[r2SCAN+rVV10] Rh1 S3 Sb1, ultrathin sheet: VBM depth below vacuum = 5.2 eV
[r2SCAN] Sr2ZrTiO6 (strontium zirconium titanium oxide) (I4/m), (100) slab, d_slab = 11.2 Å: VBM depth below vacuum = 6.4 eV
[HSEsol] InSbSSe2 (P3m1), sheet, 2 layers (remark: doubtful): VBM depth below vacuum = 5.1 eV
[HSE12s] Ba2 O4 Si1 (P21/m), (010) slab, d_slab = 14.2 Å: VBM depth below vacuum = 6.5 eV
[r2SCAN] PrSF (P4/nmm), (100) surface, 3.9 Å film: VBM depth below vacuum = 5.5 eV
[r2SCAN] CdInSbSe (R3m), (11-20) surface, 13.4 Å film: VBM depth below vacuum = 5.2 eV
[LDA] BaS3 (barium sulfide) (Aea2), (100) slab, d_slab = 6.8 Å: VBM depth below vacuum = 4.7 eV
[PBEsol] α-ThCl4, (001) slab, d_slab = 12.8 Å: VBM depth below vacuum = 8.3 eV
[HSE06] TlMnAsI6 (P312), (11-20) surface, 14.6 Å film: VBM depth below vacuum = 6.4 eV
[r2SCAN] Ge1 S1 Sn1 Te1 (Pm), ultrathin sheet, number of layers: 2 (remark: doubtful): VBM depth below vacuum = 5.1 eV
[r2SCAN+D3(BJ)] Ge2 S5 Se5 Sn3 (Cm), ultrathin sheet, 1L (remark: doubtful): VBM depth below vacuum = 6.2 eV
[PBEsol] BaCaCdAs2 (barium calcium cadmium arsenide) (Cmc21), (100) slab, d_slab = 8.8 Å: VBM depth below vacuum = 3.8 eV
[rVV10] In4Se3S (Pm), sheet, 1 layer (remark: doubtful): VBM depth below vacuum = 6.1 eV
[HSE06] Cd5ZnSe6 (cadmium zinc selenide) (P31m), (10-10) slab, d_slab = 12.8 Å: VBM depth below vacuum = 6.3 eV
[r2SCAN] Ba1 C1 F1 (C2/m), (010) slab, d_slab = 4.3 Å: VBM depth below vacuum = 4.5 eV
[TASK] YbBr2 (Pnnm), (010) surface, 10.2 Å film (remark: 4f levels left out): VBM depth below vacuum = 7.9 eV
[HISS] Cd2 O1 Rb2 Se2 (C2/m), (010) slab, d_slab = 8.5 Å: VBM depth below vacuum = 5.3 eV
[PBEsol] As1 Ba1 Bi1 Ca1 Cd1 (Cmc21), (100) slab, d_slab = 6.8 Å: VBM depth below vacuum = 3.8 eV
[HISS] BaMoF6 (barium molybdenum fluoride) (R-3m), (11-20) slab, d_slab = 7.5 Å: VBM depth below vacuum = 7.8 eV
[LAK] Ge2STe (P21/m), (100) surface, 5.8 Å film (remark: doubtful: the cell's symmetry or starting geometry may have kept it from a lower structure): VBM depth below vacuum = 4.2 eV
[MS1] InGaTe3 (indium gallium telluride) (P21/c), (010) slab, d_slab = 8.1 Å: VBM depth below vacuum = 5.5 eV
[PBEsol] NaCdSbS3 (C2/c), (001) surface, 16.5 Å film: VBM depth below vacuum = 4.7 eV
[r2SCAN] GeSi5 (P2/c), (001) surface, 12.3 Å film, hydrogen-capped: VBM depth below vacuum = 5.1 eV
[PBEsol+U] Fe1 I1 Na1 O6 (P312), (11-20) slab, d_slab = 7.5 Å: VBM depth below vacuum = 6.7 eV